Simulation summary

the aqueous cleavage of the Si-N bond of SiH2(NH2)-NHSiH3 (a cluster model of hydrogen-rich nitride or polysilazane) by HF, 3 further explicit waters, etchant at 1 mol/L, associative path
functional: ωB97M-V/C-PCM//B3LYP-D4
remark: this method missed its lab check
Gibbs free energy of the reactant complex relative to the separated reactants at 25 °C: 15.9 kJ/mol
relative Gibbs energy of TS1 (Si-F formation, 25 °C, separated reactants taken as zero): 26.9 kJ/mol
G(first intermediate, adduct) − G(separated reactants) at 25 °C: -39.5 kJ/mol
Gibbs free energy change from the free reactants to the second transition state (formation of the Si–O bond and 2 hydrogen transfers) at 25 °C: 23.6 kJ/mol
Gibbs free energy of the second intermediate (adduct) relative to the separated reactants at 25 °C: -43.1 kJ/mol
ΔGPC relative to isolated reactants (T = 25 °C): -71.2 kJ/mol

the aqueous oxidation of the Si-H bond of Si(OSiH3)(SiH3)(OH)-H (a cluster model of silicon with oxygen) by peracetic acid, 3 further explicit waters, etchant at 1 mol/L, multistep oxidation
functional: ωB97M-V/SMD//B3LYP-D4
remark: this method missed its lab check
Gibbs free energy of the reactant complex relative to the separated reactants at 25 °C: 17.9 kJ/mol
ΔG‡(TS1) relative to separated reactants (Si–O formation + 2 H transfers, 25 °C): 62.6 kJ/mol
Gibbs energy of the addition intermediate at 25 °C measured from the isolated reactants: 61.0 kJ/mol
second transition-state free energy at 25 °C for oxygen–hydrogen bond formation with hydrogen transfer and cleavage of the Si–H and O–O bonds, referenced to infinitely separated reactants: 96.3 kJ/mol
ΔGPC relative to isolated reactants (T = 25 °C): -439.0 kJ/mol

the aqueous cleavage of the Si-Si bond of Si(SiH3)(PH2)(OH)-SiH3 (a cluster model of silicon with phosphorus) by HF2⁻, 3 further explicit waters, etchant at 1 mol/L, associative path
functional: ωB97M-V/C-PCM//B3LYP-D4
remark: this method missed its lab check
Gibbs free energy of the reactant complex relative to the separated reactants at 25 °C: 23.4 kJ/mol
ΔG‡(TS1) relative to separated reactants (Si–F formation + 2 H transfers, 25 °C): 49.7 kJ/mol
Gibbs energy of the addition intermediate at 25 °C measured from the isolated reactants: 37.6 kJ/mol
Gibbs free energy of TS2 (Si–Si cleavage with 3 H transfers) relative to the separated reactants at 25 °C: 73.3 kJ/mol
ΔGPC relative to isolated reactants (T = 25 °C): -97.5 kJ/mol

reaction of SiH2(SiH3)-SiH3 (a silicon cluster model) with H3O⁺ in water that hydrolyzes the Si–Si bond, direct reaction in 1 M etchant without forming an adduct, 3 extra explicit solvent waters
functional: ωB97M-V/C-PCM//B3LYP-D4
remark: this method missed its lab check; probably too high, as the hydronium must stay beside the bond
Gibbs free energy of the reactant complex relative to the separated reactants at 25 °C: 42.8 kJ/mol
ΔG‡ relative to separated reactants (Si-O forming, Si-Si breaking, 2 H transfers, 25 °C): 185.3 kJ/mol
ΔGPC relative to isolated reactants (T = 25 °C): -13.1 kJ/mol

reaction in which HF2⁻, accompanied by NH4⁺, splits the Si–N bond of the silicon nitride model fragment Si(NH2)2F-NHSiH3 in an aqueous medium, associative route in 1 M pre-associated etchant with 3 extra explicit solvent waters
functional: ωB97M-V/C-PCM//B3LYP-D4
remark: this method missed its lab check
Gibbs free energy of the reactant complex relative to the separated reactants at 25 °C: 39.4 kJ/mol
relative Gibbs energy of TS1 (Si-F formation, 25 °C, separated reactants taken as zero): 51.6 kJ/mol
G(first intermediate, adduct) − G(separated reactants) at 25 °C: -19.7 kJ/mol
relative Gibbs energy of TS2 (hydrogen transfer, 25 °C, separated reactants as zero): 6.5 kJ/mol
Gibbs free energy of the second intermediate (adduct) relative to the separated reactants at 25 °C: -7.2 kJ/mol
Gibbs free energy of TS3 (Si-F bond formation) relative to the separated reactants at 25 °C: -1.9 kJ/mol

the aqueous cleavage of the Si-O bond of Si(CH3)3-OSiH3 (a cluster model of a low-k organosilicate) by water (helped by NH3), 3 further explicit waters, etchant at 1 mol/L, direct path with no adduct
functional: r2SCAN-D4/SMD//B3LYP-D4
remark: this method missed its lab check
Gibbs free energy of the reactant complex relative to the separated reactants at 25 °C: 26.3 kJ/mol
Gibbs energy of the transition state relative to the separated reactants (Si-O forms, Si-O breaks and H transfer, 25 °C): 88.1 kJ/mol
ΔGPC relative to isolated reactants (T = 25 °C): 21.5 kJ/mol

aqueous cleavage of the Sn-O bond of Sn(OH)3-OZn(OH)(H2O)2 (a cluster model of an oxide of In, Ga, Zn or Sn, such as IGZO or ITO) by oxalic acid, 3 further explicit waters, etchant at 1 mol/L
functional: PBE0-D3(BJ)/SMD//B3LYP-D4
remark: this method missed its lab check; includes the metal's uptake of water; the metal may hold too few waters; forms with a further bridge, which can be much lower, were left out
Gibbs free energy of the reactant complex relative to the separated reactants at 25 °C: -75.5 kJ/mol
ΔGPC relative to isolated reactants (T = 25 °C): -129.4 kJ/mol

cleavage of the In–N bond by aqueous F⁻ in the In(OH)F(H2O)-NHIn(OH)2(H2O) cluster model of InN, 3 additional explicit H₂O, etchant at 1 mol L⁻¹, path starting with binding of the new group at the metal center
functional: r2SCAN-D4/SMD//B3LYP-D4
remark: this method missed its lab check; includes the metal's uptake of water; the metal may hold too few waters; forms with a further bridge, which can be much lower, were left out
Gibbs free energy of the reactant complex relative to the separated reactants at 25 °C: -25.0 kJ/mol
relative Gibbs energy of TS1 (In-F formation, 25 °C, separated reactants taken as zero): 0.4 kJ/mol
ΔG(INT) relative to isolated reactants (bond unbroken, new metal-bound group other than H₂O, T = 25 °C): -38.4 kJ/mol
G_rel(TS2) at 25 °C (In–N bond rupture, isolated reactants = 0): 23.2 kJ/mol
ΔGPC relative to isolated reactants (T = 25 °C): -37.3 kJ/mol

the aqueous cleavage of the Sn-O bond of Sn(OH)3-OSn(OH)3 (a cluster model of SnO2) by acid hydrolysis with H3O⁺, 3 further explicit waters, etchant at 1 mol/L, hydrolysis
functional: ωB97M-V/C-PCM//B3LYP-D4
remark: this method missed its lab check; includes the metal's uptake of water; the metal may hold too few waters; forms with a further bridge, which can be much lower, were left out
Gibbs free energy of the reactant complex relative to the separated reactants at 25 °C: -79.8 kJ/mol
Gibbs free energy of activation for Sn–O bond cleavage at 25 °C relative to the separated reactants: -25.3 kJ/mol
ΔGPC relative to isolated reactants (T = 25 °C): -66.5 kJ/mol

breaking of the B–O bond in the [B(OH)3-OSiH3]⁻ cluster model of borosilicate glass by aqueous HF2⁻, reactants plus 3 explicit H2O, etchant conc. 1 M, dissociative mechanism
functional: r2SCAN-D4/SMD//B3LYP-D4
remark: this method missed its lab check; continuum solvation is poor at so high a charge
Gibbs free energy of the reactant complex relative to the separated reactants at 25 °C: 7.6 kJ/mol
Gibbs energy of the first transition state relative to the separated reactants (B-O breaks and H transfer, 25 °C): 29.5 kJ/mol
ΔG(intermediate) vs. separated reactants (bond broken, site left vacant, 25 °C): -12.6 kJ/mol
G_rel(TS2) at 25 °C (B–F bond making, isolated reactants = 0): 22.2 kJ/mol
ΔGPC relative to isolated reactants (T = 25 °C): -4.3 kJ/mol

H3PO4-aided aqueous reaction of water with the SiCN model cluster Si(CH3)(NH2)2-NHSiH3 that breaks the Si–N bond, 1 M etchant, 3 more waters treated explicitly, associative channel
functional: ωB97M-V/C-PCM//B3LYP-D4
remark: this method missed its lab check
Gibbs free energy of the reactant complex relative to the separated reactants at 25 °C: -5.6 kJ/mol
relative Gibbs energy of TS1 (Si-O formation, 25 °C, separated reactants taken as zero): 37.8 kJ/mol
G(first intermediate, adduct) − G(separated reactants) at 25 °C: 9.8 kJ/mol
TS2 free energy vs. free reactants (2 H transfers, 25 °C): 22.5 kJ/mol
Gibbs free energy of the second intermediate (adduct) relative to the separated reactants at 25 °C: -33.1 kJ/mol
free energy of the H-transfer transition state TS3 relative to the isolated reactants at 25 °C: 5.2 kJ/mol

aqueous cleavage of the Si-O bond of Si(C2H5)(OH)2-OSiH3 (a cluster model of a low-k film or a silane's monolayer) by HF2⁻, 1 M etchant, 3 more waters treated explicitly, associative channel
functional: r2SCAN-D4/SMD//B3LYP-D4
remark: this method missed its lab check
Gibbs free energy of the reactant complex relative to the separated reactants at 25 °C: 7.2 kJ/mol
relative Gibbs energy of TS1 (Si-F formation, 25 °C, separated reactants taken as zero): 53.4 kJ/mol
Gibbs energy of the addition intermediate at 25 °C measured from the isolated reactants: 43.3 kJ/mol
relative Gibbs energy of TS2 (Si-O cleavage and H transfer, 25 °C, separated reactants = 0): 56.3 kJ/mol
ΔGPC relative to isolated reactants (T = 25 °C): 6.2 kJ/mol